Calculated properties

Task: estimate the r2SCAN+SOC result for a neutral rhodium vacancy in Ca2RhIn3 (space group P63/mmc, no. 194) (36-atom supercell).
Answer: DOS near EF (about ±0.4 eV) 0.481 states/eV per atom

Task: estimate the PBEsol+DMFT result for CuGeO3 (space group P21/c, no. 14).
Answer: largest persistent d-electron local moment in the paramagnet 0.878 Bohr magnetons and max. d-shell μ_inst 0.950 Bohr magnetons

Task: estimate the HSE06 result for Nb2V3Al (space group R-3m, no. 166).
Answer: DOS near EF (about ±0.4 eV) 0.822 states/eV per atom

Task: estimate the PBEsol result for La4AlSbS2 (space group P2/m, no. 10).
Answer: volume per atom 28.3 Å^3/atom

Task: estimate the r2SCAN+SOC result for the (10-10) facet of Ti3W3Al2 (space group R32, no. 155) (6.1 Å thick film) (remark: doubtful: it includes the strain energy of another functional's geometry).
Answer: surface energy γ 2.43 J m⁻²

Task: estimate the HSE12s result for the (100) facet of Ta2NbMo5 (space group I4/mmm, no. 139) (11.2 Å thick film) (remark: doubtful: it includes the strain energy of another functional's geometry).
Answer: surface energy γ 3.15 J m⁻²

Task: estimate the r²SCAN result for a neutral magnesium vacancy in FrLiMgTe2 (space group I-4m2, no. 119) (supercell size: 25 atoms, reference: pure elements).
Answer: defect formation energy 4.25 eV

Q: What does HISS give for the (010) surface of In2TeMoO8 (space group Cmmm) (10.4 Å film)?
A: The EA is 5.38 eV.